DFT results

C14H12Br2O6Zn [C2/c, #15]; r2SCAN+rVV10; Br quadrupolar coupling constant CQ (absolute value): 547 MHz; highest-frequency Br NQR line: 274 MHz